DFT results

When TiGeO$_{4}$ (space group Pmmm) (ε_[100] = -1%, uniaxial) is calculated with PW91, the mean electron mass is 0.49 electron masses.
We ran PBEsol on RePb$_{2}$LiO$_{6}$ (space group Fm$\bar{3}$m) and found that its mean electron mass is 0.69 electron masses.
When erniggliite (Tl$_{2}$As$_{2}$SnS$_{6}$) (under biaxial strain of +2.4% in the (0001) plane, other dimensions fixed) is calculated with LDA, the mean electron mass is 0.53 electron masses.
When TiHfZrSr$_{3}$O$_{9}$ (space group Amm2) (biaxially strained by -1.5% in the (100) plane) is calculated with r2SCAN, the mean electron mass is 0.76 electron masses.
We ran PBEsol on Li2NbBiO6 (space group R-3) (+2.25% biaxial strain in the (0001) plane, other dimensions held) and found that its mean electron mass is 0.76 electron masses.
We ran PBE on TaSc$_{3}$O$_{7}$ (space group C222$_{1}$) (biaxially strained by -0.8% in the (010) plane) and found that its mean electron mass is 1.68 electron masses.
We ran PBE on a sheet of MoSeTe (uniaxially strained in-plane by +1.5%, normal to a shortest lattice vector, remaining dimensions unchanged) and found that its mean electron mass is 0.57 electron masses.
When ScIn2GaN4 (space group P3m1) (+2.4% biaxial strain in the (0001) plane, other dimensions held) is calculated with WC, the mean electron mass is 0.12 electron masses.